| crystal | space group | system | theory | remark | frequency of the lowest Γ-point optical mode (negative values denote imaginary frequencies) [1/cm] |
|---|---|---|---|---|---|
| C₆H₈N₂O₂ | P2₁/c | at 8 GPa | HSE06+D3(BJ) | - | 84.67 |
| Cu₄Si | I4/m | - | HSE12 | - | 119.3 |
| Mn3FeNi4 | P2/m | - | PET-OMat-S (machine-learned potential) | - | 43.09 |
| Ta₅W₄Mo | P4/mmm | - | GGA-PBEsol | - | 42.20 |
| BeMn₂Se₂Te | P3m1 | - | GGA-PBEsol | not the ground state | 34.63 |
| C32H34N2O2S2 | P-1 | - | r2SCAN+D3(BJ) | - | 31.79 |
| Pd₂AuAl | P4/mmm | - | GGA-PBEsol | - | 91.66 |
| Sr₂Pt | R3̄m | - | SevenNet-l3i5 (machine-learned potential) | - | 86.13 |
| Zr₂CrWN₄ | C2/m | - | SevenNet-l3i5 (machine-learned potential) | - | 29.78 |
| Ti4FeCo3 | P4/mmm | - | SevenNet-0 (machine-learned potential) | - | 72.86 |
| C6H6BrN | P21/m | at 3 GPa | rVV10 | - | 32.99 |
| Ni2AuAl | P4/mmm | - | r²SCAN | - | 126.0 |